DFT results

crystal & symmetry & theory & remark & formation energy per atom [eV per atom] \\
\hline
rhombohedral ZnCd$_3$SeTe$_3$ & R3m, no. 160 & N12 & - & -0.4 \\
monoclinic SrHfV$_2$O$_8$ & C2/m, no. 12 & rSCAN & doubtful: it includes the strain energy of another functional's geometry & -3.1 \\
tetragonal MgAg$_2$GeS$_4$ & I$\bar{4}$, no. 82 & PBEsol & - & -0.5 \\
rhombohedral Ir$_4$As$_4$Se$_3$S & R3, no. 146 & r2SCAN & - & -0.6 \\
Zr2MoS6 & C2/m & LDA & doubtful & -1.5 \\
monoclinic SrSe$_3$ & Pc, no. 7 & LDA & doubtful: it includes the strain energy of another functional's geometry & -1.0 \\
Pd5Co & P4/mmm & PET-OMat-S (machine-learned potential) & not the ground state & 0.0 \\
MgLa2Ga3 & P4/mmm & HSE06 & - & -0.5 \\